| crystal | case | theory | slab valence band maximum (VBM) including surface states, relative to vacuum, before reaction [eV] | lowest unoccupied orbital energy of the initial slab on the absolute vacuum scale [eV] | difference in outward supercell dipole between the transition state and the starting surface (TS minus surface) [e Å] |
|---|---|---|---|---|---|
| α-cristobalite SiO2(101) surface with a coverage of 4.9 Cl/nm² | etch step (*O)2SiCl2 + HCl(g) → (*O)SiCl3 + *OH (HCl breaking the Si-O back bond; once the site has reacted with 1 HCl), 1.63 nm² slab model | r2SCAN+rVV10 | -8.29 | -1.85 | -0.13 |